DFT results

We ran r2SCAN with HSE06 band edges on the Ti5Ge3/6H-SiC (000-1) interface (remark: this method failed its lab check) and found that its electron barrier is 1.14 eV and its hole barrier is 1.77 eV.
When the TiAl/CdTe (001) interface is calculated with r2SCAN with HSE06 band edges (remark: this method failed a lab check: a barrier's change between two contacts on one III–V crystal; this method failed a lab check: a barrier's change between two nitrides or other such compounds on Si or Ge), the electron barrier is 0.46 eV and the hole barrier is 0.78 eV.
When the HfPd3/AlGaN2 (0001) interface is calculated with r2SCAN with HSE06 band edges (remark: this method failed its lab check), the electron barrier is 1.96 eV and the hole barrier is 2.22 eV.
When the Fm-3m Ni (100)/F-43m GaAs (100) contact is calculated with r2SCAN+rVV10 with HSE06 band edges (remark: this method failed a lab check: a barrier's change between two metals on one substrate), the electron barrier is 1.10 eV and the hole barrier is 0.20 eV. Experimentally, Ni on GaAs has a Schottky barrier for electrons of 0.91 eV (300 K, n-type, highest reported value) and a Schottky barrier for holes of 0.62 eV (p-type, I-V).
We ran r2SCAN+rVV10 with HSE06 band edges on Fm-3m Au(111) on Pnma GdAlO3(110) (remark: this method failed a lab check: a barrier's change between two metals on one substrate; 4f levels left out) and found that its electron barrier is 3.39 eV and its hole barrier is 3.44 eV.
We ran r2SCAN with hybrid band edges on SiGe3 covered by Hf0.7Nb0.3O1.56N0.39 (remark: a learned potential made the glass; this method failed its lab check) and found that its electron barrier is 0.993 eV and its hole barrier is 2.296 eV.
We ran r2SCAN with HSE06 band edges on ZrPt3 on AlN(0001) (remark: this method failed its lab check) and found that its electron barrier is 3.49 eV and its hole barrier is 2.12 eV.
When the Al (111)–monolayer MoS2 interface is calculated with r2SCAN+rVV10 with HSE06 band edges (remark: this method failed a lab check: a barrier's change between two contacts, against spectra), the electron barrier is 0.359 eV and the hole barrier is 1.719 eV.
We ran r2SCAN with HSE06 band edges on the ZrB12/SiGe (100) interface (remark: this method failed its lab check) and found that its electron barrier is 0.56 eV and its hole barrier is 0.47 eV.
When a film of Ru (0001) on β-gallia-structured Ga2O3 (010) is calculated with r2SCAN+rVV10 with HSE06 band edges (remark: the interface didn't stay intact), the electron barrier is 1.12 eV.
When a film of Al3Sc (111) on MgF2 (110) is calculated with r2SCAN+rVV10 with HSE06 band edges, the electron barrier is 2.26 eV.
We ran r2SCAN with HSE06 band edges on Ti3Sb on 6H-SiC(0001) (remark: this method failed its lab check) and found that its electron barrier is 0.75 eV and its hole barrier is 2.15 eV.
When Cu2Sb on BeTe(001) is calculated with r2SCAN with HSE06 band edges (remark: this method failed its lab check), the electron barrier is 1.89 eV and the hole barrier is 0.52 eV.
We ran r2SCAN with HSE06 band edges on the PdTe2/ZnO (10-10) interface (remark: this method failed its lab check) and found that its electron barrier is 0.83 eV and its hole barrier is 1.67 eV.
We ran r2SCAN with HSE06 band edges on the W/GaN (000-1) interface (remark: this method failed its lab check) and found that its electron barrier is 1.64 eV and its hole barrier is 1.51 eV. In the lab, W on GaN shows a Schottky barrier for electrons of 0.68 eV (298 K, recessed anode on AlGaN/GaN diode, metal contacts GaN channel sidewall, I-V).
We ran r2SCAN with HSE06 band edges on the HfCo2/3C-SiC (100) interface (remark: this method failed its lab check) and found that its electron barrier is 0.66 eV and its hole barrier is 1.56 eV.